First-principles data

Q: What does DFT-PBE give for Ru3Co6Cu5 in P3m1?
A: The net magnetic moment is 0.55 μB per atom.

Q: What does LAK give for TiMnO4 in Cmmm?
A: The net magnetic moment is 0.50 μB per atom.

Task: estimate the DFT-r2SCAN result for KMn2F7 in Cmmm.
Answer: net magnetic moment 0.00 μB per atom

Task: estimate the DFT-PBEsol result for PdNi in P-6m2 ((10-10) plane strained biaxially by +0.75%).
Answer: net magnetic moment 0.54 μB per atom

Q: What does DFT-PBEsol give for CoNiB in Fmmm?
A: The net magnetic moment is 0.18 μB per atom.

Q: What does revPBE give for SrCaRu2O6 in P4/mmm (at 4 GPa) (remark: doubtful)?
A: The net magnetic moment is 0.35 μB per atom.

Q: What does DFT-r2SCAN give for layered Li2MnO3 in C2/m?
A: The net magnetic moment is 0.50 μB per atom.

Q: What does DFT-r2SCAN give for ordered Ni3Ga0.5Al0.5 in P4/mmm (at 4.5 gigapascals)?
A: The net magnetic moment is 0.22 μB per atom.

Q: What does DFT-r2SCAN give for ZrVN2 in Pmm2?
A: The net magnetic moment is 0.25 μB per atom.

Q: What does DFT-PBEsol give for SrPbRu2O6 in I-42m (+0.5% biaxial strain in the (110) plane)?
A: The net magnetic moment is 0.31 μB per atom.

Q: What does WC give for cobalt digermanide (CoGe2) in P-3m1?
A: The net magnetic moment is 0.00 μB per atom.

Task: estimate the DFT-PBEsol result for MnPd2Ni in Pmm2.
Answer: net magnetic moment 1.11 μB per atom